{"compound": "a-Al2O3/a-InGaZn4O7 stack", "system": "O atom (bonded to 3 Al at 1.73 to 2.01 Å; 1.4 Å from the defect's centre; 2.3 Å into the amorphous Al2O3 from the interface) at an O vacancy with added 2 H (charge +2; 1.4 Å into the amorphous Al2O3 from the interface) in a stack", "method": "HSE06", "remark": "one small model of the interface; includes a wider rearrangement of the stack", "net charge on O from ground-state IAO population analysis [e]": -0.91}
{"compound": "a-SiO2 (4.1 OH/nm²)", "system": "Hf(NO3)4 adsorbed on a full inhibitor layer of acetic acid (bound by AcOH + OH* → C2H3O2* + H2O; 3.4 per nm²), 10 Pa gas pressure, 1.45 nm² cell", "method": "transition-state theory on optB88-vdW//r²SCAN+rVV10", "remark": "not checked against measurements; one patch of a glass that a learned potential made; the slab has a lower form; with estimated vibrations", "log10 θ_mol,eq (fractional, non-reactive) at 250 °C": -1.5}